First-principles data

crystal, space group, case, method, "nearest-neighbour Hf–C distance, charge state +1 [Å]", "Hf off-site displacement, q = +1 [Å]", "nearest-neighbour Hf–Si distance, charge state 0 [Å]", "Hf off-site displacement, q = 0 [Å]"
3C-SiC, F-43m, Hf on C's site, hybrid DFT (HSE06), 2.26, 1.15, 2.34, 1.03